1. gaseous SiF3(OSiMe3)⁺, doublet, cation of: trifluoro(trimethylsiloxy)silane: ωB97X-D3(BJ) largest F-Si-O angle (at the central atom) 109 degrees